Calculated properties

At the EAM (force field) level, MgTiNi (P4/nmm) (remark: without LO-TO splitting) shows a maximum zone-center phonon frequency (no LO-TO splitting) of 271 1/cm.
According to MACE-MPA-0 (machine-learned potential), a neutral vacancy on the copper sublattice (next to 2 Au and 10 Cu) in Au-Cu compound AuCu3 (Pmmm, orthorhombic) (32-atom cell, Au-rich) has an E_form of 0.98 eV.